DFT results

## Mo(110) on a Ni2B(101) substrate
r2SCAN+rVV10 results
remark: this method failed its lab check
interfacial cleavage energy: 4.88 J m⁻²
metal–substrate work of adhesion Wa (not exceeding 2σ_metal): 4.88 J m⁻²
equilibrium contact angle: 63 degrees

## trigonal CaMg2As2(0001)/CsCl-type TlCl(110)
r2SCAN+rVV10 results
work of separation (WoS): 0.70 J m⁻²
minimum interfacial distance: 2.46 Å
interface dipole barrier: 0.06 eV

## Ni(111) on a corundum-type Al2O3(01−12) substrate
r2SCAN+rVV10 results
remark: this method failed a lab check: a work of adhesion's change between two substrates
interfacial cleavage energy: 1.58 J m⁻²
metal–substrate work of adhesion Wa (not exceeding 2σ_metal): 1.58 J m⁻²
equilibrium contact angle: 111 degrees
measured: Ni on Al2O3 (α): work of adhesion = 0.645 J/m² (solid metal, hydrogen atmosphere, high temperature, contact angle)

## rhombohedral CuGaO2(01-12)/monoclinic Ga2O3(100)
r2SCAN+rVV10 results
work of separation (WoS): 1.69 J m⁻²
minimum interfacial distance: 1.94 Å
interface dipole barrier: 0.37 eV